Calculated properties

amorphous SiO2 with 1.4 free OH per nm², one impact of a neutral 5 eV O atom, incident along the normal, on a line that passes 0.34 Å from O 0.6 Å below the top and 1.46 Å from Si 1.2 Å below the top, slab at 0 K, at the moment of the greatest force on the projectile
functional: r²SCAN+rVV10 on r²SCAN geometries
remark: not checked against measurements; one trajectory, not a mean; a learned potential made the glass
potential energy (relative to the slab at rest and the projectile far away): 1.77 eV

fluorinated (-111) surface of monoclinic HfO₂ with 18.3 fluorine atoms per square nanometer, one impact of a neutral 50 eV Ar atom, incident at 75° from the normal, on a line that passes 0.66 Å from F 1.8 Å above the top and 1.29 Å from F 1.0 Å above the top, slab at 0 K, at the moment of the greatest force on the projectile
functional: r²SCAN+rVV10 on r²SCAN geometries
remark: not checked against measurements; one trajectory, not a mean
potential energy (relative to the slab at rest and the projectile far away): 10.78 eV